Simulation summary

* Si(100)-(2×1):H (one H per dimer atom), reaction Si-H* + Ti(OMe)4 → Si-Ti(OMe)3* + MeOH (ligand exchange on a hydrogen-ended surface), 1.18 nm² cell: r2SCAN+rVV10 final length of the Ti-Si bond formed in the reaction 2.58 Å